First-principles data

- Ta2Cr3Fe (R-3m): r2SCAN (remark: doubtful) volume 13.6 Å3/atom